First-principles data

crystal & symmetry & theory & formation enthalpy [eV atom⁻¹] \\
\hline
La2Zr2O5Te2 & I4/mmm, no. 139 & HSE06 & -3.0 \\